Calculated properties

When CaC2-type barium peroxide ([001], [100] shear strain component = +3.6%) is calculated with PBEsol+D3(BJ), the electron effective mass is 0.56 m_e. We ran PBE+D3(BJ) on IGZO [R3m] (under uniaxial strain of -0.5% in the [11-20] direction) and found that its electron effective mass is 0.18 m_e. Experimentally, unstrained InGaZnO4 (amorphous) has an electron mass of 0.34 m_e. When SnSi5C6 [P3m1] (at 1.5 GPa) is calculated with PW91, the electron effective mass is 0.42 m_e. When GeTi2O6 [C222] (on the lattice of GeHf2O6) is calculated with r2SCAN, the electron effective mass is 1.37 m_e.